Calculated properties

[hybrid DFT (HSE06)] AgBiI4 (P2/m): E_f = -0.45 eV per atom
[DFT (PBE)] matlockite-type SrIF: E_f = -2.85 eV per atom
[DFT (r2SCAN)] AuICl (C2/c): E_f = -0.22 eV per atom
[r2SCAN+U] CuCoF6 (C2/m): E_f = -1.89 eV per atom
[DFT (r2SCAN)] KBaHgBi (F-43m): E_f = -0.76 eV per atom
[DFT (PBE)] tetragonal Ni12P5: E_f = -0.49 eV per atom
[r2SCAN+rVV10] Na3ScCl6 (P42/mmc): E_f = -2.25 eV per atom
[r2SCAN+D4] NbI3 (C2/m): E_f = -0.59 eV per atom
[DFT (PBE)] HfNiZn (P-62m): E_f = -0.43 eV per atom
[DFT (r2SCAN)] Bi2VO5 (Cmc21): E_f = -1.81 eV per atom
[DFT (r2SCAN)] GdMnSi (P4/nmm): E_f = -0.65 eV per atom
[DFT (r2SCAN)] FeNi3Be4 (Im-3m): E_f = -0.32 eV per atom
[DFT (r2SCAN)] Li3Mg2ZnN3 (Imm2): E_f = -0.65 eV per atom
[DFT (r2SCAN)] Np3Co2Si4 (C2/m): E_f = -0.58 eV per atom
[HSE06+D3] Hg3O2Cl2 (I213): E_f = -0.42 eV per atom
[DFT (r2SCAN)] KBe2(BO3)F2 (R32): E_f = -3.04 eV per atom
[hybrid DFT (HSE06)] rosiaite-type CaSb2O6: E_f = -1.91 eV per atom
[DFT (PBE)] MnNi8Sb (P4/m): E_f = -0.06 eV per atom
[r2SCAN+rVV10] RbAuS3 (C2/c): E_f = -0.52 eV per atom
[DFT (r2SCAN)] Li5Co3O8 (R-3m): E_f = -1.74 eV per atom
[DFT (r2SCAN)] Cs2BeSn4 (F-43m): E_f = -0.11 eV per atom
[DFT (PBE)] double perovskite Tl2NiMnO6: E_f = -0.92 eV per atom
[DFT (r2SCAN)] Li2CoS2 (Cm): E_f = -1.01 eV per atom
[r2SCAN+U] TiOCl (Pmmn): E_f = -2.65 eV per atom; vs observed: formation enthalpy = -180 kcal/mol (298 K)
[DFT (r2SCAN)] Hg3O(SO4) (R3m), without spin polarization: E_f = -0.85 eV per atom
[r2SCAN+rVV10] CoF3 (R-3c): E_f = -2.18 eV per atom; vs observed: formation enthalpy = -790.36 kJ/mol, or -2.0479 eV/atom (298.15 K, fluorination reaction calorimetry)
[r2SCAN+rVV10] Ba2Cu3O4Br2 (P4/mmm): E_f = -1.63 eV per atom
[r2SCAN+rVV10] Rb2RuTaO6 (Imm2): E_f = -2.12 eV per atom
[r2SCAN+rVV10] CsVH3 (P4/mmm): E_f = 0.17 eV per atom
[DFT (PBE)] CeLuIr4Si4 (P4/mmm): E_f = -1.03 eV per atom
[DFT (r2SCAN)] U2RuN2 (I4/mmm): E_f = -1.22 eV per atom
[DFT (r2SCAN)] LuU4N5 (I4/mmm): E_f = -1.60 eV per atom